* amorphous In-Ga oxide (In:Ga = 3:1), O atom (bonded to 4 In; 2.71 Å from the defect) at interstitial H (charge +1; as a hydroxyl; nearest metals In at 2.4 Å, In at 2.4 Å, In at 2.8 Å, In at 2.9 Å and In at 2.9 Å): LAK on r²SCAN geometries (remark: such values missed their lab check; a learned potential made the glass) nuclear quadrupole coupling constant C_Q of ¹⁷O 1.51 MHz
* gas-phase reaction Co(CO)(NO)(tetrahydrofuran) + e⁻ → Co(CO)(NO)⁻ + tetrahydrofuran⁺ + e⁻, thf: tetrahydrofuran: B2GP-PLYP-D3(BJ)//ωB97X-D3(BJ) (remark: not checked against measurements) thermodynamic threshold energy at 0 K 8.57 eV
* Al(dmap)(CH₃)₂* → Al(CH₃)₂* + dmap* on the Al-terminated NiAl(100) surface, dmap: 1-dimethylamino-2-propoxide: harmonic transition-state theory on optB88-vdW//rev-vdW-DF2 (remark: the same calculation in rev-vdW-DF2 missed its lab check on barriers) lg(k_fwd/s⁻¹) at 200 °C 9.1, lg(k_fwd/s⁻¹) at 300 °C 9.9, lg(k_fwd/s⁻¹) at 400 °C 10.4, common logarithm of the rate constant of the back reaction in s⁻¹ per site, at 300 °C and unit coverages 7.8, base-10 logarithm of the reactive sticking coefficient at 300 °C 0.0
* rhombohedral LaAlO₃ (R-3c, no. 167), N_O–N_O pair, charge 0, C1 symmetry, atom: the other of the defect's two N, with 1 N, 1 Al and 2 La as neighbours: r²SCAN single-atom spring constant k_max along the stiffest direction with all other atoms clamped 22.1 eV/Å², self-force constant along the middle principal axis with the rest of the lattice frozen 13.5 eV/Å², on-site force constant along the softest direction (all other atoms fixed) 8.48 eV/Å²
* α-cristobalite SiO2(101) with 4.9 single silanols per nm², reaction O-SiH2(NHtBu)* + N2O → O-SiH(NHtBu)(OH)* + N2 (oxidant's insertion; following O-H* + SiH2(NHtBu)2 → O-SiH2(NHtBu)* + tBuNH2; the grafted Si is bonded to one O of the surface), 1.63 nm² cell: r²SCAN+rVV10 TS bond length of the new Si-O bond 2.25 angstrom, TS bond length of the new H-O bond 1.52 angstrom, TS bond length of the scissile Si-H bond 1.55 angstrom, TS bond length of the scissile O-N bond 1.52 angstrom, lower bound for the imaginary frequency ν‡ at the saddle point 998 cm⁻¹
* wurtzite GaN (P63mc), B on Ga's site next to Mn on Ga's site, charge -1, C1 symmetry, local vibrational mode: the 7th highest of 7, in a phonon gap: r²SCAN (remark: its lab check passed, but had no case like this) harmonic vibrational frequency 440 cm⁻¹, mode wavenumber in the harmonic approximation (defect B as B-10 rather than B-11) 444 cm⁻¹
* 3C-SiC, point defect Ag_Si, 3C polytype, charge 0, spin 3/2, about Td symmetry, nucleus: Si with 4 C at 1.85 to 1.89 Å, 3.12 Å from the atom with the most spin, mean of 12 alike: DD-PBE0 on HSE06 geometries spin density integrated over the atom's Voronoi cell 0.013 electrons
* β-Si₃N₄(0001) surface with 6.0 NH₂/nm² and 6.0 NH/nm², one impact of a neutral 50 eV Ar atom, incident along the normal, aimed at a point 0.1 Å from the highest Si atom, on a line that passes 0.52 Å from H 0.9 Å above the top and 0.98 Å from N at the top, slab at 0 K: r²SCAN molecular dynamics (remark: not checked against measurements; one trajectory, not a mean) final kinetic energy of the scattered Ar atom 3.25 eV, percentage of initial kinetic energy retained by the reflected argon 6.5 %, θ_out of reflected Ar w.r.t. the surface normal 15 deg, change in flight direction of the Ar projectile on reflection 165 deg